First-principles data

PBEsol run on Al₅P₃As₂(1 0 0) slab in Imm2, 3.9 Å film finished: average nearest-neighbor distance ⟨d_NN⟩ = 2.324 Å, slab thickness between the outermost nuclei = 2.755 Å, smallest interatomic separation = 2.295 Å
PBE run on MgO in Pm-3n, (001) surface, 3.8 Å film finished: average nearest-neighbor distance ⟨d_NN⟩ = 1.936 Å, slab thickness between the outermost nuclei = 2.890 Å, smallest interatomic separation = 1.917 Å
PBE run on FeCo(1 0 0) slab in C2/m, 4.2 Å film finished: average nearest-neighbor distance ⟨d_NN⟩ = 2.412 Å, slab thickness between the outermost nuclei = 2.781 Å, smallest interatomic separation = 2.391 Å
PBE+D3(BJ) run on bismuth(III) telluride in R-3m, free-standing 2D crystal, 1 layer finished: average nearest-neighbor distance ⟨d_NN⟩ = 3.092 Å, height difference Δz between the highest and lowest atoms = 7.579 Å, unit-cell parameter a = 4.344 Å
PBE run on Cs2ClBr in R-3m, (10-10) surface, 8.9 Å film finished: average nearest-neighbor distance ⟨d_NN⟩ = 3.372 Å, slab thickness between the outermost nuclei = 8.723 Å, smallest interatomic separation = 3.183 Å
PBEsol run on nickel monosilicide, slab model of the (001) surface, about 8 Å thick, with Pd for the outermost Ni finished: average nearest-neighbor distance ⟨d_NN⟩ = 2.280 Å, height difference Δz between the highest and lowest atoms = 7.298 Å, shortest interatomic distance between a substituted site and the remainder of the film = 2.404 Å
PBE run on ReCoP in Pnma, (010) surface, 7.6 Å film finished: average nearest-neighbor distance ⟨d_NN⟩ = 2.251 Å, slab thickness between the outermost nuclei = 5.875 Å, smallest interatomic separation = 2.183 Å
r2SCAN run on yttrium niobate(0 1 0) slab in Imm2, 6.6 Å film finished: average nearest-neighbor distance ⟨d_NN⟩ = 1.931 Å, slab thickness between the outermost nuclei = 5.354 Å, smallest interatomic separation = 1.712 Å
PBEsol run on OsRb₂Br₆(1 1 1) slab in Fm-3m, 17.9 Å film finished: average nearest-neighbor distance ⟨d_NN⟩ = 2.725 Å, slab thickness between the outermost nuclei = 14.80 Å, smallest interatomic separation = 2.475 Å
PBEsol run on MnPdGe in P-62m, (10-10) surface, 10.1 Å film finished: average nearest-neighbor distance ⟨d_NN⟩ = 2.536 Å, slab thickness between the outermost nuclei = 8.359 Å, smallest interatomic separation = 2.428 Å
PBEsol run on scandia(0001) slab in P-3m1, 11.1 Å film finished: average nearest-neighbor distance ⟨d_NN⟩ = 2.101 Å, slab thickness between the outermost nuclei = 9.595 Å, smallest interatomic separation = 2.021 Å
PBEsol run on InBNSb in R3m, (11-20) surface, 5.4 Å film finished: average nearest-neighbor distance ⟨d_NN⟩ = 1.822 Å, slab thickness between the outermost nuclei = 4.181 Å, smallest interatomic separation = 1.360 Å
PBEsol run on SrZn2Sb2 in P-3m1, (11-20) surface, 4.5 Å film finished: average nearest-neighbor distance ⟨d_NN⟩ = 2.750 Å, slab thickness between the outermost nuclei = 2.703 Å, smallest interatomic separation = 2.622 Å
PBEsol run on InAg, slab model of the (100) surface, about 7 Å thick (on the ordered crystal's own axes), with Bi for the outermost In finished: average nearest-neighbor distance ⟨d_NN⟩ = 2.847 Å, height difference Δz between the highest and lowest atoms = 5.364 Å, shortest interatomic distance between a substituted site and the remainder of the film = 2.929 Å
PBEsol run on elemental silver, slab model of the (0001) surface, about 10 Å thick, with Al for the outermost Ag finished: average nearest-neighbor distance ⟨d_NN⟩ = 2.805 Å, height difference Δz between the highest and lowest atoms = 6.940 Å, shortest interatomic distance between a substituted site and the remainder of the film = 2.805 Å
PBEsol run on Pt₂Se₃S, free-standing 2D crystal finished: average nearest-neighbor distance ⟨d_NN⟩ = 2.444 Å, height difference Δz between the highest and lowest atoms = 2.672 Å, unit-cell parameter a = 7.306 Å, average nearest-neighbor distance around S (CN = 3) = 2.382 Å, average nearest-neighbor distance around Se (CN = 3) = 2.497 Å